crystal & symmetry & method & result \\
\hline
Sc₂MgCu & P4/mmm, no. 123 & r2SCAN & absorptive part of the interband relative permittivity at 3 eV 6.2; absorptive part of the interband relative permittivity at 5 eV 7.2 \\
AuSc₃N₂ & P6₃/mmc, no. 194 & r2SCAN & absorptive part of the interband relative permittivity at 3 eV 4.0; absorptive part of the interband relative permittivity at 5 eV 6.7 \\
Ca₂La₆CoRu & Fm3̄m, no. 225 & r2SCAN & absorptive part of the interband relative permittivity at 0.5 eV 84; absorptive part of the interband relative permittivity at 0.75 eV 52; absorptive part of the interband relative permittivity at 1 eV 32; absorptive part of the interband relative permittivity at 1.25 eV 24; absorptive part of the interband relative permittivity at 1.5 eV 18; absorptive part of the interband relative permittivity at 2 eV 15 \\
Sc3PtIn3Sn2 & P-62m & r2SCAN & absorptive part of the interband relative permittivity at 0.5 eV 13; absorptive part of the interband relative permittivity at 0.75 eV 12; absorptive part of the interband relative permittivity at 1 eV 16; absorptive part of the interband relative permittivity at 1.25 eV 21; absorptive part of the interband relative permittivity at 1.5 eV 25; absorptive part of the interband relative permittivity at 2 eV 21 \\
Sc₅PtAl₄ & P4/mmm, no. 123 & r2SCAN & absorptive part of the interband relative permittivity at 3 eV 12; absorptive part of the interband relative permittivity at 5 eV 8.2 \\
Zr₂Se & C2/m, no. 12 & r2SCAN & absorptive part of the interband relative permittivity at 0.5 eV 52; absorptive part of the interband relative permittivity at 0.75 eV 29; absorptive part of the interband relative permittivity at 1 eV 27; absorptive part of the interband relative permittivity at 1.25 eV 22; absorptive part of the interband relative permittivity at 1.5 eV 18; absorptive part of the interband relative permittivity at 2 eV 15 \\
Ni2AlP & P21/c & r2SCAN & absorptive part of the interband relative permittivity at 0.5 eV 43; absorptive part of the interband relative permittivity at 0.75 eV 29; absorptive part of the interband relative permittivity at 1 eV 24; absorptive part of the interband relative permittivity at 1.25 eV 24; absorptive part of the interband relative permittivity at 1.5 eV 22; absorptive part of the interband relative permittivity at 2 eV 20 \\
Sc₃HfNi₈ & R3m, no. 160 & r2SCAN & absorptive part of the interband relative permittivity at 3 eV 12; absorptive part of the interband relative permittivity at 5 eV 7.8 \\
Y₂Ni₃Al₉ & Cmcm, no. 63 & r2SCAN & absorptive part of the interband relative permittivity at 0.5 eV 30; absorptive part of the interband relative permittivity at 0.75 eV 27; absorptive part of the interband relative permittivity at 1 eV 29; absorptive part of the interband relative permittivity at 1.25 eV 29; absorptive part of the interband relative permittivity at 1.5 eV 31; absorptive part of the interband relative permittivity at 2 eV 31 \\
Ca₃MgPt₃ & Cmcm, no. 63 & r2SCAN & absorptive part of the interband relative permittivity at 3 eV 10; absorptive part of the interband relative permittivity at 5 eV 5.5 \\
Er₂Ni₁₂As₇ & P6̄, no. 174 & r2SCAN & absorptive part of the interband relative permittivity at 3 eV 11; absorptive part of the interband relative permittivity at 5 eV 7.7 \\
Pd₅Te & C2/m, no. 12 & r2SCAN & absorptive part of the interband relative permittivity at 0.5 eV 89; absorptive part of the interband relative permittivity at 0.75 eV 62; absorptive part of the interband relative permittivity at 1 eV 45; absorptive part of the interband relative permittivity at 1.25 eV 34; absorptive part of the interband relative permittivity at 1.5 eV 27; absorptive part of the interband relative permittivity at 2 eV 18 \\